First-principles data

crystal, space group, method, result
Rb16K16NaO8Cl15, P2, HSE06, computed bandgap energy 1.58 eV
AlTa4S8, P63/mmc, r2SCAN, heat of formation -1.26 eV per atom